First-principles data

YScCr$_2$O$_8$ in I-4m2, no. 119, (100) surface, slab thickness = 3.5 Å by r²SCAN -> net spin moment 0.2 μ_B/atom
K$_3$Ta$_2$NbO$_9$ in Cmmm, no. 65 by r2SCAN+rVV10 -> computed largest spacing between adjacent energy levels near the Fermi level 2.345 eV, computed HOMO-LUMO energy gap ΔE$_{HL}$ 2.345 eV
Ba4OBr6 in P63mc, Y substituting for Ba (10-fold site), 1 in 16 by r²SCAN -> substitution energy 2.8 eV
RbAsO$_2$ in Pbcm, no. 57, neutral point defect $\mathrm{Li_{i}}$, 32-atom cell, μ$_i$ = μ$_i$(pure element) by PET-OMat-S (machine-learned potential) -> formation energy E$_f$ -0.2 eV
Rb$_2$Cu$_2$HfTe$_4$ in C222, no. 21, point defect $\mathrm{Se_{Te}}$, substitution level 1/16 by PBEsol -> computed largest spacing between adjacent energy levels near the Fermi level 1.221 eV, computed HOMO-LUMO energy gap ΔE$_{HL}$ 1.221 eV
BaWO4 in C2/c, As substituting for W, 1 in 4 by HSE06 -> substitution energy 6.1 eV
Cs$_2$VBr$_6$ in Fm-3m, no. 225 by r²SCAN -> max. atomic spin moment m$_s$ 1.204 μB
Mg3Y3AgCuZn in P-6, neutral Mg-on-Y antisite, 27-atom cell, from the pure elements by PET-OMat-S (machine-learned potential) -> formation energy E$_f$ 0.5 eV
ScTi4Ir5 in P4/mmm, (110) surface, 6.2 Å film by HSE06 (remark: doubtful: it includes the strain energy of another functional's geometry) -> surface energy per unit area 2.3 J/m2
orthorhombic LaLuRh5B4 in Fmm2, orthorhombic by PET-OMAD-S (machine-learned potential) -> G$_{VRH}$ 71.42 GPa, Young's modulus (Voigt–Reuss–Hill average) 189.5 GPa, ω$_{max}$(Γ) of the simulation cell 730.6 1/cm, mixing enthalpy with respect to Fmmm La$_2$Rh$_5$B$_4$ and Fmmm Lu$_2$Rh$_5$B$_4$ 9.288 meV per atom, VRH Poisson's ratio 0.327, speed of sound (longitudinal, polycrystalline) 5.332 km/s
stannite-type Cu$_2$MnGeSe$_4$, point defect $\mathrm{Ag_{Cu}}$, substitution level 1/8 by v2-sregTM -> density of states within about 0.4 eV of the Fermi energy 0.169 states/eV per atom, spin polarization ratio near the Fermi energy 16.04 %, net spin magnetization integrated over the cell 19.66 μB, max. atomic spin moment m$_s$ 4.148 μB
Ta3MoRu10Co2 in I4/mmm by PBEsol -> atomic volume 14 A^3/atom
RbInBiH in R3m, no. 160, neutral point defect $\mathrm{Vac_{H}}$, 32-atom supercell by r2SCAN+D3(BJ) -> net spin magnetization integrated over the cell 0.939 μB, max. atomic spin moment m$_s$ 0.156 μB
Pt$_2$S$_3$Se, 2D slab by HSE06 (remark: doubtful) -> IP 7.0 eV
PdNiSb in F-43m, no. 216, (110) surface, slab thickness = 8.3 Å by r2SCAN+rVV10 -> electron work function 4.9 eV
C$_2$Sn$_5$Pb in Pmm2, no. 25 by PET-OMat-S (machine-learned potential) (remark: doubtful: the cell and its end members may not have kept one structure) -> mixing enthalpy with respect to Pmmn CPb$_3$ and Pmmn CSn$_3$ 35.58 meV per atom